DFT results

harmonic transition-state theory on RPBE//rev-vdW-DF2 gives the SiHCl₃* → SiCl₃* + H* step on a NiSi(111) slab with Ni/Si termination and 1.3 iPr-amd per nm² already adsorbed (1.54 nm² cell, iPr-amd: N,N'-diisopropylacetamidinate) (remark: the layer rearranges into a higher form than its reference, and a lower one may exist; may be too fast, as any rise to the separated fragments isn't counted) a log10 of the unblocked reaction probability per gas-surface encounter at 300 °C (no blocking by the layer) of -16.7.
harmonic transition-state theory on optB88-vdW//rev-vdW-DF2 gives the reaction Si3H8* → SiH3SiH2* + SiH3* on Si-terminated Mo3Si(110) precovered with 3.0 CO per nm² (1.35 nm² cell) (remark: the same calculation in rev-vdW-DF2 missed its lab check on clean surfaces' barriers) a log10 of the unblocked reaction probability per gas-surface encounter at 300 °C (no blocking by the layer) of 0.0.
harmonic transition-state theory on optB88-vdW//rev-vdW-DF2 predicts that the reaction Ti(N(CH3)2)2Cl2* → Ti(N(CH3)2)2Cl* + Cl* on Si-terminated C54-TiSi2(111) precovered with 7.3 CH3 per nm² (1.36 nm² of surface per periodic cell) (remark: the same calculation in rev-vdW-DF2 missed its lab check on clean surfaces' barriers; the layer has a lower arrangement that the search missed; the surface itself rearranges; counts from the reactant's rearranged layer; the top may be too high, as its layer is in a higher form than the reactant's; may include a further rebuilding of the surface; may be too fast, as any rise to the separated fragments isn't counted) has a log10 of the unblocked reaction probability per gas-surface encounter at 300 °C (no blocking by the layer) of -13.9.
harmonic transition-state theory on RPBE//rev-vdW-DF2 predicts that the reaction Mo((CH3)3CN)2(N(CH3)2)2* → Mo(CH3C(CH2)(CH3)N)((CH3)3CN)(N(CH3)2)2* + H* on Mo(321) precovered with 9.0 NH per nm² (1.67 nm² cell) (remark: the barrier may be far too high, as the path may not begin at the reactant's lowest pose; the search may have missed a lower arrangement of the layer; any barrier to entering the layer is left out; may be too fast, as any rise to the separated fragments isn't counted) has a log10 of the unblocked reaction probability per gas-surface encounter at 300 °C (no blocking by the layer) of -27.7.
harmonic transition-state theory on RPBE//rev-vdW-DF2 gives bromine transfer to the surface (NbBr₅* → NbBr₄* + Br*) on Si-terminated NbSi₂(101̄2) with an initial Si adatom density of 13.7 nm⁻² (1.53 nm² of surface per periodic cell) (remark: the layer has a lower arrangement that the search missed; the barrier may be too high, as the path starts above the reactants' lowest state; the surface itself rearranges; may be too fast, as any rise to the separated fragments isn't counted) a log10 of the reactive sticking probability at 300 °C of -7.7.
harmonic transition-state theory on rev-vdW-DF2 predicts that the reaction NiCp(NO)* → Ni(Cp)* + NO* on Ni-terminated δ-Ni2Si(100) (axes b < a < c) precovered with 13.4 Si per nm² (1.05 nm² cell) (remark: this method missed its lab check on clean surfaces' barriers; may be too fast, as any rise to the separated fragments isn't counted) has a log10 of the reactive sticking probability at 300 °C of 0.0.
harmonic transition-state theory on r²SCAN+rVV10//rev-vdW-DF2 gives the reaction AlH3(N(CH3)3)* → AlH2(N(CH3)3)* + H* on Al-terminated θ-CuAl2(001) precovered with 2.2 hfac per nm² (1.83 nm² cell, hfac: hexafluoroacetylacetonate) (remark: the same calculation in rev-vdW-DF2 missed its lab check on clean surfaces' barriers; the layer has a lower arrangement that the search missed; counts from the reactant's rearranged layer; the top may be too high, as its layer is in a higher form than the reactant's; the search may have missed a lower arrangement of the layer; may be too fast, as any rise to the separated fragments isn't counted) a log10 of the unblocked reaction probability per gas-surface encounter at 300 °C (no blocking by the layer) of 0.0.
harmonic transition-state theory on rev-vdW-DF2 predicts that SiH₃N(CH₃)₂(a) → N(CH₃)₂(a) + SiH₃(a) on Si-terminated NiSi₂(111) with 5.2 adsorbed CH₂CHCH₂ per nm² (1.15 nm² of surface per periodic cell) (remark: this method missed its lab check on clean surfaces' barriers; the layer has a lower arrangement that the search missed; the barrier may be too high, as the path starts above the reactants' lowest state; the surface itself rearranges; the search may have missed a lower arrangement of the layer; the path may rise further; only an estimate, as no saddle converged; may be too fast, as any rise to the separated fragments isn't counted) has a log10 of the unblocked reaction probability per gas-surface encounter at 300 °C (no blocking by the layer) of -24.1.
harmonic transition-state theory on RPBE//rev-vdW-DF2 gives the reaction Ru(MeCp)2* → Ru(MeCp)* + (MeCp)* on Ru(0001) precovered with 1.3 (MeCp) per nm² (1.59 nm² of surface per periodic cell) (remark: DFT didn't follow the whole path; may be too fast, as any rise to the separated fragments isn't counted) a log10 of the unblocked reaction probability per gas-surface encounter at 300 °C (no blocking by the layer) of -25.9.
harmonic transition-state theory on RPBE//rev-vdW-DF2 gives the dissociation of adsorbed ScI₃ into adsorbed ScI₂ and I on CH₃CH(CH₂)CH₃-precovered Al/Sc-terminated Al₃Sc(111) (3.4 CH₃CH(CH₂)CH₃/nm²) (1.16 nm² of surface per periodic cell) (remark: the barrier may be too high, as the path starts above the reactants' lowest state; the saddle has no imaginary mode on a rigid slab; the layer rearranges into a higher form than its reference, and a lower one may exist; any barrier to entering the layer is left out; may be too fast, as any rise to the separated fragments isn't counted) a log10 of the unblocked reaction probability per gas-surface encounter at 300 °C (no blocking by the layer) of -23.5.
harmonic transition-state theory on rev-vdW-DF2 gives the reaction Ir(MeCp)(chd)* → Ir(MeCp)* + chd* on Ir(211) precovered with 7.7 O per nm² (1.82 nm² cell, chd: 1,3-cyclohexadiene) (remark: this method missed its lab check on clean surfaces' barriers; the barrier may be far too high, as the path may not begin at the reactant's lowest pose; any barrier to entering the layer is left out; DFT didn't follow the whole path; may be too fast, as any rise to the separated fragments isn't counted) a log10 of the unblocked reaction probability per gas-surface encounter at 300 °C (no blocking by the layer) of 0.0.
harmonic transition-state theory on optB88-vdW//rev-vdW-DF2 predicts that the reaction N2H4* → 2 NH2* on Rh(111) precovered with 1.3 hfac per nm² (1.57 nm² cell, hfac: hexafluoroacetylacetonate) (remark: the same calculation in rev-vdW-DF2 missed its lab check on clean surfaces' barriers; any barrier to entering the layer is left out) has a log10 of the unblocked reaction probability per gas-surface encounter at 300 °C (no blocking by the layer) of 0.0.
harmonic transition-state theory on RPBE//rev-vdW-DF2 gives dissociation of adsorbed SiH₃N(CH₃)₂ into adsorbed N(CH₃)₂ and SiH₃ on the Si-terminated (112) surface of tetragonal MoSi₂ carrying 5.6 I atoms per nm² (1.24 nm² of surface per periodic cell) (remark: the surface itself rearranges; the layer rearranges into a higher form than its reference, and a lower one may exist; the search may have missed a lower arrangement of the layer; may be too fast, as any rise to the separated fragments isn't counted) a log10 of the unblocked reaction probability per gas-surface encounter at 300 °C (no blocking by the layer) of -34.4.
harmonic transition-state theory on RPBE//rev-vdW-DF2 gives the reaction HI* → H* + I* on Si-terminated tetragonal WSi2(112) precovered with 14.5 F per nm² (1.24 nm² cell) (remark: the layer has a lower arrangement that the search missed; the surface itself rearranges; counts from the reactant's rearranged layer; the top may be too high, as its layer is in a higher form than the reactant's; may include a further rebuilding of the surface) a log10 of the unblocked reaction probability per gas-surface encounter at 300 °C (no blocking by the layer) of -14.7.
harmonic transition-state theory on RPBE//rev-vdW-DF2 gives the reaction SiH3N(CH3)2* → SiH2N(CH3)2* + H* on Si-terminated TaSi2(10-12) precovered with 7.9 Br per nm² (1.53 nm² cell) (remark: the layer has a lower arrangement that the search missed; the surface itself rearranges; the layer rearranges into a higher form than its reference, and a lower one may exist; may include a further rebuilding of the surface; may be too fast, as any rise to the separated fragments isn't counted) a log10 of the unblocked reaction probability per gas-surface encounter at 300 °C (no blocking by the layer) of -26.8.
harmonic transition-state theory on RPBE//rev-vdW-DF2 gives the reaction SiH4* → SiH3* + H* on Si-terminated MnP-type RhSi(011) (axes b < a < c) precovered with 4.4 PF3 per nm² (1.58 nm² of surface per periodic cell) (remark: any barrier to entering the layer is left out; no saddle was found on the path) a log10 of the unblocked reaction probability per gas-surface encounter at 300 °C (no blocking by the layer) of -8.5.
harmonic transition-state theory on r²SCAN+rVV10//rev-vdW-DF2 predicts that SiH₃N(CH₃)₂* → N(CH₃)₂* + SiH₃* on the Co/Si-terminated CoSi(100) surface with 0.6 iPr-dad nm⁻² preadsorbed (1.56 nm² cell, iPr-dad: 1,4-diisopropyl-1,4-diazabutadiene) (remark: the same calculation in rev-vdW-DF2 missed its lab check on clean surfaces' barriers; the energy of spin polarization is rev-vdW-DF2's; only an estimate, as no saddle converged; the slab's lower magnetic state isn't used; may be too fast, as any rise to the separated fragments isn't counted) has a log10 of the unblocked reaction probability per gas-surface encounter at 300 °C (no blocking by the layer) of 0.0.
harmonic transition-state theory on RPBE//rev-vdW-DF2 predicts that the reaction RuF5* → RuF4* + F* on Al-terminated RuAl(100) precovered with 4.7 C2H5 per nm² (1.07 nm² cell) (remark: the layer rearranges into a higher form than its reference, and a lower one may exist; may be too fast, as any rise to the separated fragments isn't counted) has a log10 of the unblocked reaction probability per gas-surface encounter at 300 °C (no blocking by the layer) of 0.0.
harmonic transition-state theory on optB88-vdW//rev-vdW-DF2 gives the reaction Al(CH3)2Cl* → Al(CH3)2* + Cl* on Al-terminated γ-TiAl(110) precovered with 7.3 Br per nm² (1.37 nm² of surface per periodic cell) (remark: the same calculation in rev-vdW-DF2 missed its lab check on clean surfaces' barriers; the layer has a lower arrangement that the search missed; the surface itself rearranges; may include a further rebuilding of the surface; any barrier to entering the layer is left out; may be too fast, as any rise to the separated fragments isn't counted) a log10 of the unblocked reaction probability per gas-surface encounter at 300 °C (no blocking by the layer) of -0.1.
harmonic transition-state theory on r²SCAN+rVV10//rev-vdW-DF2 predicts that the reaction SiH3CH3* → CH3* + SiH3* on Si-terminated CoSi2(111) precovered with 2.7 Me-amd per nm² (1.49 nm² cell, Me-amd: N,N'-dimethylacetamidinate) (remark: the same calculation in rev-vdW-DF2 missed its lab check on clean surfaces' barriers; the layer has a lower arrangement that the search missed; counts from the reactant's rearranged layer; the top may be too high, as its layer is in a higher form than the reactant's; the barrier may be too low, as DFT didn't follow the whole path) has a log10 of the unblocked reaction probability per gas-surface encounter at 300 °C (no blocking by the layer) of -16.2.
harmonic transition-state theory on rev-vdW-DF2 predicts that the dissociation of AlH(CH₃)₂* into AlH(CH₃)* and CH₃* on the Al/Ni-terminated NiAl(110) surface precovered with 22.4 Ni atoms per nm² (0.94 nm² of surface per periodic cell) (remark: this method missed its lab check on clean surfaces' barriers; the surface itself rearranges) has a log10 of the reactive sticking probability at 300 °C of 0.0.
harmonic transition-state theory on RPBE//rev-vdW-DF2 gives the reaction AlH3(N(CH3)3)* → AlH2(N(CH3)3)* + H* on Al-terminated Al3Ta(110) precovered with 7.2 Br per nm² (1.4 nm² of surface per periodic cell) (remark: the layer has a lower arrangement that the search missed; the surface itself rearranges; may include a further rebuilding of the surface; may be too fast, as any rise to the separated fragments isn't counted) a log10 of the unblocked reaction probability per gas-surface encounter at 300 °C (no blocking by the layer) of -16.9.